Computed values

Calculations on AuScS₂ in R3̄m with DFT-PBEsol (remark: doubtful) yield an effective mass of electrons of 0.38 m_0.

With LAK, we obtain for PbAl2SnO6 in Amm2 an effective mass of electrons of 0.62 m_0.

Calculations on Mg3Te2Cl2 in I213 with mBEEF yield an effective mass of electrons of 0.77 m_0.

Calculations on Na₂SiP₂ in Ibam with HLE17 yield an effective mass of electrons of 0.77 m_0.

Calculations on ordered Ba₀.₅Sr₀.₅In₂O₄ in P3̄1m with DFT-PBEsol yield an effective mass of electrons of 0.26 m_0.

Calculations on KLaSe₂ in P6₃/mmc with r²SCAN+D3(BJ)-ATM yield an effective mass of electrons of 0.68 m_0.

With PBEsol+D3, we obtain for MgSnSeO₆ in P312 an effective mass of electrons of 0.26 m_0.

With DFT-r2SCAN, we obtain for ordered Mg₀.₅Cd₀.₂₅Zn₀.₂₅Se in Cm an effective mass of electrons of 0.17 m_0.

With DFT (LDA), we obtain for ordered Hg₀.₂Zn₀.₈Te in I4̄m2 an effective mass of electrons of 0.04 m_0.

Calculations on Ag2CaPbCl6 in R3 with DFT-PBEsol yield an effective mass of electrons of 1.13 m_0.

With DFT-PBEsol, we obtain for CaPdH₆ in R3̄m an effective mass of electrons of 0.32 m_0.

Calculations on KCaAt₃ in P6₃/mmc with HLE17 yield an effective mass of electrons of 1.06 m_0.

With MS-B86bl, we obtain for KTlSeS in Ima2 an effective mass of electrons of 0.33 m_0.

Calculations on ordered CdAs₀.₅P₁.₅ in C2 with TASK yield an effective mass of electrons of 0.29 m_0.

With HLE17, we obtain for MgCdZn2O4 in P-42m an effective mass of electrons of 0.30 m_0.

Calculations on B₂Al₂NAsP₂ in C2 with MS1 yield an effective mass of electrons of 0.29 m_0.

Calculations on MgLi₄P₂ in P4₂/mnm with DFT-PBEsol yield an effective mass of electrons of 0.54 m_0.

Calculations on K₂CaCdBiSb in I2₁2₁2₁ with HISS yield an effective mass of electrons of 0.12 m_0.

Calculations on Hf₂NbIrO₈ in Cmm2 with DFT-PBEsol (remark: doubtful) yield an effective mass of electrons of 0.65 m_0.

With r²SCAN+D3(BJ)-ATM, we obtain for Fr2Na3Br2Cl3 in Cm an effective mass of electrons of 0.36 m_0.

Calculations on Cu3Y3SeS5 in P31m with optB88-vdW (remark: doubtful) yield an effective mass of electrons of 0.82 m_0.

With HISS, we obtain for ordered Ga₀.₇₅Al₀.₂₅Sb₀.₂₅P₀.₇₅ in Pm an effective mass of electrons of 0.30 m_0.

With DFT-HSE06, we obtain for Zn₂AlPN₄ in I4̄ an effective mass of electrons of 0.37 m_0.

Calculations on Sr₆HfO₈ in Fm3̄m with DFT-r2SCAN yield an effective mass of electrons of 0.50 m_0.